{"formula": "Al4NP2As", "sg": "Pmm2", "case": "-0.5% uniaxial strain along [001]", "xc": "PBEsol", "remark": "without LO-TO splitting", "highest-frequency Γ mode without LO–TO splitting [cm^-1]": 513}
{"formula": "cubic RuRhZnSn", "sg": "#216", "xc": "r2SCAN", "remark": "without LO-TO splitting", "highest-frequency Γ mode without LO–TO splitting [cm^-1]": 209}
{"formula": "tetragonal ZnIn2Se4", "sg": "#111", "case": "+2% (001) biaxial strain", "xc": "r2SCAN", "remark": "without LO-TO splitting", "highest-frequency Γ mode without LO–TO splitting [cm^-1]": 205}
{"formula": "tetragonal CaRhSi5", "sg": "#123", "xc": "PBEsol", "remark": "without LO-TO splitting", "highest-frequency Γ mode without LO–TO splitting [cm^-1]": 348}
{"formula": "KAlO2", "sg": "Pna21", "xc": "HSE06", "remark": "without LO-TO splitting", "highest-frequency Γ mode without LO–TO splitting [cm^-1]": 916}
{"formula": "monoclinic InAlS3", "sg": "#9", "xc": "PET-MAD-S 1.6 (machine-learned potential)", "remark": "without LO-TO splitting", "highest-frequency Γ mode without LO–TO splitting [cm^-1]": 494}
{"formula": "rhombohedral ordered Cd0.25Zn0.75O", "sg": "#160", "case": "-2.4% (11-20) biaxial strain", "xc": "SevenNet-l3i5 (machine-learned potential)", "remark": "without LO-TO splitting", "highest-frequency Γ mode without LO–TO splitting [cm^-1]": 562}
{"formula": "hexagonal NiSn", "sg": "#194", "case": "+0.75% [0001] uniaxial strain", "xc": "r2SCAN", "remark": "without LO-TO splitting", "highest-frequency Γ mode without LO–TO splitting [cm^-1]": 251}
{"formula": "tetragonal Ni2AgGe", "sg": "#123", "xc": "N12", "remark": "doubtful: it relaxed to a cell whose proportions differ from the given one's by over 8%; without LO-TO splitting", "highest-frequency Γ mode without LO–TO splitting [cm^-1]": 267}
{"formula": "hexagonal ordered Hf2In0.5Al0.5", "sg": "#187", "xc": "r2SCAN", "remark": "without LO-TO splitting", "highest-frequency Γ mode without LO–TO splitting [cm^-1]": 277}
{"formula": "rhombohedral CaYSeS", "sg": "#160", "xc": "MACE-MPA-0 (machine-learned potential)", "remark": "without LO-TO splitting", "highest-frequency Γ mode without LO–TO splitting [cm^-1]": 242}
{"formula": "monoclinic LuInF4", "sg": "#15", "xc": "PET-MAD-S 1.6 (machine-learned potential)", "remark": "without LO-TO splitting", "highest-frequency Γ mode without LO–TO splitting [cm^-1]": 539}